Compound & System & Theory & Remark & Result \\
\hline
elementary step RuH2(PF3)2* + * → RuH(PF3)2* + H* on Ru(0001) & - & rev-vdW-DF2 & this method puts whole depositions too far uphill; a ligand is bound by another atom than usual; a bond is so stretched that an adsorbate may be little more than its pieces & reaction energy with each species adsorbed separately -0.07 eV \\
gas-phase dissociative ionization e⁻ + IrMe2 → IrMe⁺ + CH3 + 2 e⁻ & - & PBE0-D3(BJ)//ωB97X-D3(BJ) & not checked against measurements & thermochemical reaction threshold ΔE(0 K) 10.90 eV \\
an isolated pair of neutral Pd and Bi atoms & lowest electronic state found, spin-unrestricted & scalar-relativistic r2SCAN & spin-contaminated, so the true ground state's may differ & net unpaired electron count at an internuclear distance of 0.6 Å 1 \\
Si substituting for Co at the coincidence interface of B20 CoSi(001) with Ti(0001) & substituting on the most open Co site, one antisite atom per 1.15 nm², matched at 6:15 surface cells, rotated by 0°, Ti strained by 3.4% and -0.5% & r2SCAN & not checked against measurements; an idealized interface, with no sites tried inside the Ti; the partner has distorted; a lower, rearranged form isn't counted; may not be fully relaxed; the host has moments that may be an artifact; the interface was relaxed in a higher electronic state & E_seg vs. substitutional solute in bulk CoSi (E_seg < 0: segregation favored) -1.85 eV \\
methylated amorphous SiO2 (a model of SiOCH), with 2.8 Si-CH3 and 1.4 OH per nm² & reaction O-H* + butanal → O-(butanal·H)*, 1.45 nm² cell & HSE06-D3(BJ)//r2SCAN+rVV10 & not checked against measurements; one patch of a glass that a learned potential made; the slab may have a lower form & reaction energy from the separated reactants to the adsorbed products -0.90 eV \\
shorted metal-ferroelectric-metal structure of Pca2_1 Hf0.5Zr0.5O2(001) with W(110) as top and bottom electrodes & 8 cation planes thick, ordered alloy, bcc W strained to fit the film, abrupt single-domain model, polarization counted from cubic fluorite, with 1/2 N added for each outermost cation at its top interface & LDA on r2SCAN+rVV10 geometries & not checked against measurements & average electron barrier of the two contacts, poled up minus poled down -0.11 eV; Eup − E_down per unit area -0.03 J m-2 \\
a rearranged form of amorphous Al2O3 with OH, after replacing 5.4 OH per nm² by F & 1.11 nm² cell & RPBE//r2SCAN+rVV10 & a rebuilt layer, which a real surface needn't reach; one patch of a glass that a learned potential made & vacuum level shift relative to the unmodified surface, referenced to the electrostatic potential deep in the slab 1.58 eV \\
the reaction CH3CH(CH)NC(CH3)N* + O* → CH3CH(C)NC(CH3)N* + OH* on Co(0001) & - & harmonic transition-state theory on r2SCAN+rVV10//rev-vdW-DF2 & the same calculation in rev-vdW-DF2 missed its lab check on barriers & log10(kf/s⁻¹) at 200 °C, per site at unit coverages 0.3; log10(kf/s⁻¹) at 300 °C, per site at unit coverages 2.6; log10(kf/s⁻¹) at 400 °C, per site at unit coverages 4.2; common logarithm of the rate constant of the back reaction in s⁻¹ per site, at 300 °C and unit coverages 6.8 \\